Task: estimate the hybrid DFT (HSE06) result for the (La_Al–F_O) defect complex in sapphire (alumina) (charge 0, spin 1/2, about C1 symmetry, nucleus: Al with 5 O at 1.81 to 2.03 Å, with the most spin) (remark: this charge is never the stable one; the isotropic part lacks core polarization).
Answer: principal ²⁷Al hyperfine coupling of smallest magnitude 651 MHz, intermediate-magnitude principal component of A(²⁷Al) 652 MHz and ²⁷Al principal hyperfine constant A_ii (largest in magnitude) 744 MHz

Task: estimate the hybrid DFT (HSE06) result for the (V_Al–Y_Al) defect complex in wurtzite aluminum nitride (charge 0, spin 3/2, about Cs symmetry, nucleus: Al with 4 N at 1.87 to 1.89 Å, 1.89 Å from the atom with the most spin, mean of 2 alike) (remark: the isotropic part lacks core polarization).
Answer: principal ²⁷Al hyperfine coupling of smallest magnitude -7.46 MHz, intermediate-magnitude principal component of A(²⁷Al) -8.57 MHz and ²⁷Al principal hyperfine constant A_ii (largest in magnitude) -8.82 MHz